Calculated properties

At the DFT-r2SCAN level, a Ge dangling bond (backed by two O and one Ge) near the interface of GeO2 on Ge(001) (model 2) (1.2 Å into the amorphous GeO2 from interface 1) (remark: one site in one model; the same calculation in HSE06 missed its lab check) shows a transition level above valence band of Ge (+1/-1) of 0.22 eV.